crystal  space group  case  theory  remark  result
CHf3N6Zr4  P1, #1  substitutional boron impurity at the nitrogen site (BN) (site 1 of 6), 1 in every 12 substituted  r²SCAN  -  lattice constant a 3.252 Å; lattice constant b 5.640 Å; lattice constant c 9.753 Å; mean distance from the doped site to its 6 nearest neighbours 2.295 Å; change in volume per atom 1.387 %
Al3FeSi2Ti3  P31m, #157  substitutional nickel impurity at the silicon site (NiSi), 1 in every 6 substituted  HSE  -  density of states within about 0.4 eV of the Fermi level 0.376 states/eV per atom
inverse Heusler AlCoFe2  -  -  GGA-PBEsol  -  elastic constant C12 164.6 GPa; elastic constant C44 157.6 GPa; largest spin moment on one atom 2.513 μB; Poisson's ratio (Hill average) 0.283; longitudinal speed of sound in a polycrystal 6.741 km/s; transverse speed of sound in a polycrystal 3.711 km/s
rock-salt MgO  -  substitutional tin impurity at the magnesium site (SnMg), 1 in every 16 substituted  GGA-PBEsol  -  calculated gap between filled and empty levels 2.219 eV
wurtzite MgTe  P63mc  W substituting for Mg, 1 in 36  GGA-PBEsol  -  net spin moment of the cell 4 μB; largest spin moment on one atom 2.416 μB
AsGa4In4P7  Cm, #8  -  LAK  doubtful: it includes the strain energy of another functional's geometry  formation energy -0.47 eV per atom
As3B2In2P  Cm, #8  (010) slab, thickness t = 5.6 Å  HSE  -  electron affinity 4.73 eV
AlN7Sc6  C2/m, #12  (100) slab, thickness t = 9.8 Å  HSEsol  -  calculated band gap 1.70 eV
Ga2N3Sc  Cmc2_1, #36  (010) slab, thickness t = 8.6 Å  HSE  -  electron affinity 3.00 eV
AuBiSn  F-43m, #216  -  r²SCAN  -  lattice constant a 6.883 Å; density 10.69 g/cm³; mean distance to the nearest neighbour 2.981 Å; shortest distance between two atoms 2.981 Å
AuCoS2  P6_3/mmc, #194  -  GGA-PBEsol  -  calculated gap between filled and empty levels 0.156 eV
Cu4Ge2Mn3  P-62m, #189  substitutional arsenic impurity at the germanium site (AsGe), 1 in every 6 substituted  r²SCAN  -  density of states within about 0.4 eV of the Fermi level 0.333 states/eV per atom; spin polarisation near the Fermi level -8.95 %; largest spin moment on one atom 3.769 μB
GeS2Se2Sn  P2_1/m, #11  isolated sheet, 3 ML  HISS  -  calculated smallest direct gap 1.342 eV; hole mass (harmonic mean over directions) 0.427 m_e
Co2Mn  Cmcm, #63  (010) slab, thickness t = 6.3 Å  MACE-MPA-0 (machine-learned potential)  -  surface energy 2.23 J/m²
IrNb5Rh4  P4/mmm, #123  (110) slab, thickness t = 8.0 Å  GGA-PBEsol  -  calculated band gap 0.00 eV
ScCr2Te4  C2/m  (110) surface, 11.3 Å film  HSE  -  density of states within about 0.2 eV of the Fermi level 0.145 states/eV per atom; spin polarisation near the Fermi level 100 %; largest spin moment on one atom 3.791 μB
YTlSeTe  P-6m2  (11-20) surface, 6.3 Å film  PET-OMAD-S (machine-learned potential)  -  surface energy 0.57 J/m²
Mo8TiV3  P-4m2, #115  -  LDA  -  density of states within about 0.4 eV of the Fermi level 1.236 states/eV per atom; spin polarisation near the Fermi level 5.79 %; largest spin moment on one atom 0.383 μB
CrITe2  C2/m, #12  isolated sheet, 2 ML  HSE06+D3(BJ)  -  calculated band gap 1.16 eV
Au2Cu  I4/mmm, #139  (001) slab, thickness t = 11.4 Å  r²SCAN  -  mean distance to the nearest neighbour 2.675 Å; distance between the film's outermost nuclei 9.327 Å; shortest distance between two atoms 2.664 Å
RuTa4W  -  (110) thin film, about 9 Å thick, with osmium in place of the outermost ruthenium  GGA-PBEsol  -  work function 4.67 eV
Ga3SeS2  -  Pb substituting for Ga (site 4 of 6) in a sheet, 1 in 18  TASK  -  calculated widest gap near the Fermi level 1.588 eV; calculated gap between filled and empty levels 0.000 eV
CdO  -  (101) film, about 10 Å thick, with Mg for the outermost Cd  r²SCAN  -  ionization energy 5.52 eV
Ag2BGaO4  I-4, #82  (100) slab, thickness t = 7.3 Å  GGA-PBEsol  -  electron affinity 4.72 eV